Computed values

With PBEsol on HSE06 geometries, we obtain for a cadmium atom occupying an indium lattice site in bixbyite In2O3 in Ia-3 (charge +1, spin 1, on the In site with 6 O at a mean 2.19 Å, about C2 symmetry, nucleus: In with 6 O at 2.13 to 2.19 Å, 2.19 Å from the atom with the most spin, mean of 2 alike) (remark: a lower, rearranged state exists; the isotropic part lacks core polarization) an isotropic ¹¹⁵In hyperfine coupling a of -54.9 MHz and an axial ¹¹⁵In hyperfine coupling b (A∥ = a + 2b) of -0.80 MHz.